Computed values

Crystal, Case, Functional, Remark, Result
α-cristobalite SiO2(101) slab with single (Q3) silanols at a coverage of 4.9 nm⁻², "C atom (in a molecule with no bond to the surface; bonded to 3 H and N; one of 3 alike) of intact adsorbed NMe3, coverage 0.61 per nm²", r2SCAN ΔSCF on r2SCAN+rVV10 geometries, not checked against measurements, core-level C 1s binding-energy shift (relative to C bonded to 3 H and N in gaseous NMe3) 0.33 eV; initial-state part of the C 1s shift (relative to C bonded to 3 H and N in gaseous NMe3) 1.03 eV; final-state (screening) part of the C 1s shift (relative to C bonded to 3 H and N in gaseous NMe3) -0.70 eV
(0001)-oriented α-Al2O3 with its surface hydroxylated to 15.3 bridging OH per nm², "C atom (in C2H6Al; bonded to 3 H and Al; one of 2 alike) of the adsorbed product of the step O-H* + AlMe3 → O-AlMe2* + CH4, coverage 0.73 per nm²", HSE06 ΔSCF on r2SCAN+rVV10 geometries, not checked against measurements; the product may have lower forms, core-level C 1s binding-energy shift (relative to C bonded to 3 H and Al in gaseous AlMe3) -2.51 eV
"p(2×2)-O/Ir(111) (0.25 ML, fcc hollow)", "C atom (bonded to 2 O and C, and to O of the surface) of intact adsorbed CF3COOH, coverage 0.98 per nm²", RPBE ΔSCF on r2SCAN+rVV10 geometries, "not checked against measurements; at best metastable, as a reacted form is lower; a bond of the surface opens", "core-level C 1s binding-energy shift (relative to C bonded to 2 O and C in gaseous CF3COOH, after adding the adsorbate-free surface's work function) -2.87 eV"
(0001)-oriented β-Si3N4 with surface concentrations of 6.0 × 10¹⁴ NH2/cm² and 6.0 × 10¹⁴ NH/cm², "C atom (in C8H24N4Ta; bonded to 3 H and N; one of 8 alike) of the adsorbed product of the step N-H* + Ta(NMe2)5 → N-Ta(NMe2)4* + HNMe2, coverage 0.67 per nm²", HSE06 ΔSCF on r2SCAN+rVV10 geometries, not checked against measurements; the product may have lower forms, core-level C 1s binding-energy shift (relative to C bonded to 3 H and N in gaseous Ta(NMe2)5) -1.23 eV
clean Rh(111), "C atom (bonded to 2 H, C and S) of intact adsorbed EtSH, coverage 1.01 per nm²", RPBE ΔSCF on r2SCAN+rVV10 geometries, "not checked against measurements; at best metastable, as a reacted form is lower", "core-level C 1s binding-energy shift (relative to C bonded to 2 H, C and S in gaseous EtSH, after adding the adsorbate-free surface's work function) -1.50 eV"
"hydroxylated monoclinic HfO2(-111), with 2.3 terminal OH and 2.3 bridging OH per nm²", "C atom (bonded to 3 C and Ru; one of 3 alike) of intact adsorbed (2,4-dimethylpentadienyl)(ethylcyclopentadienyl)ruthenium, coverage 0.76 per nm²", r2SCAN ΔSCF on r2SCAN+rVV10 geometries, not checked against measurements, "core-level C 1s binding-energy shift (relative to C bonded to 3 C and Ru in gaseous Ru(EtCp)(dmpd), 1.43, 1.43, 1.50 and 2.15 Å from its heavy neighbours) -0.01 eV; initial-state part of the C 1s shift (relative to C bonded to 3 C and Ru in gaseous Ru(EtCp)(dmpd), 1.43, 1.43, 1.50 and 2.15 Å from its heavy neighbours) 0.80 eV; final-state (screening) part of the C 1s shift (relative to C bonded to 3 C and Ru in gaseous Ru(EtCp)(dmpd), 1.43, 1.43, 1.50 and 2.15 Å from its heavy neighbours) -0.81 eV"
Si(100)-(2×1) with the dangling bond of every dimer atom saturated by one H, "C atom (in CHF2; bonded to H and 2 F, and to Si of the surface) of reacted CF2 (turned into CHF2 (with H from the slab, on Si)), coverage 0.85 per nm²", PBEsol ΔSCF on r2SCAN+rVV10 geometries, not checked against measurements; other products may be lower, core-level C 1s binding-energy shift (relative to C bonded to 2 F in gaseous CF2) -5.16 eV
AlN(10-10) (clean surface), "C atom (in C3H9Si; bonded to 3 H and Si; one of 2 alike) of reacted SiMe3Cl (split into C3H9Si (on Al and N) and Cl (on Al)), coverage 1.08 per nm²", PBEsol ΔSCF on r2SCAN+rVV10 geometries, not checked against measurements; other products may be lower, core-level C 1s binding-energy shift (relative to C bonded to 3 H and Si in gaseous SiMe3Cl) -1.34 eV
"Mo(110)-(2×1)-O (θ = 1/2, 3-fold hollow sites)", "C atom (in C2H5Zn; bonded to 3 H and C) of reacted ZnEt2 (split into C2H5Zn (on Mo) and C2H5 (on Mo)), coverage 0.89 per nm²", r2SCAN ΔSCF on r2SCAN+rVV10 geometries, not checked against measurements; other products may be lower, "core-level C 1s binding-energy shift (relative to C bonded to 3 H and C in gaseous ZnEt2, after adding the adsorbate-free surface's work function) -1.09 eV; initial-state part of the C 1s shift (relative to C bonded to 3 H and C in gaseous ZnEt2, after adding the adsorbate-free surface's work function) 0.49 eV; final-state (screening) part of the C 1s shift (relative to C bonded to 3 H and C in gaseous ZnEt2, after adding the adsorbate-free surface's work function) -1.58 eV"
diamond (C), "substitutional selenium, charge +2, atom: C with 3 C at 1.52 Å and 1 Se at 1.78 Å, 1.8 Å from the defect", PBEsol ΔSCF on r2SCAN geometries, such values missed their lab check, core-level C 1s binding-energy shift (relative to the perfect crystal) 2.59 eV
nitrided SiO2 on the (0001) and (000-1) faces of 4H-SiC, C atom (bonded to 1 H at 1.09 Å and 3 Si at 2.00 to 2.02 Å; 3.0 Å from the defect's centre; 0.5 Å into the amorphous SiO2 from the interface at the Si face (0001) of 4H-SiC) at an O vacancy (charge 0; 2.0 Å into the amorphous SiO2 from the interface at the Si face (0001) of 4H-SiC) in a stack, PBEsol ΔSCF on HSE06 geometries, atoms' shifts narrowly missed their lab check; one small model of the interface; includes this model's interface dipole, core-level C 1s binding-energy shift (relative to the mean line inside the 4H-SiC without the defect) 0.51 eV; initial-state part of the C 1s shift (relative to the mean line inside the 4H-SiC without the defect) 0.74 eV; final-state (screening) part of the C 1s shift (relative to the mean line inside the 4H-SiC without the defect) -0.23 eV
clean amorphous InGaZnO4, "C atom (in C2H6N; bonded to 3 H and N; one of 2 alike) of reacted ZrCp(NMe2)3 (split into C9H17N2Zr (on O and Zn) and C2H6N (on Ga)), coverage 0.86 per nm²", PBEsol ΔSCF on r2SCAN+rVV10 geometries, "not checked against measurements; one small patch, and a learned potential made the glass; other products may be lower", core-level C 1s binding-energy shift (relative to C bonded to 3 H and N in gaseous ZrCp(NMe2)3) 0.09 eV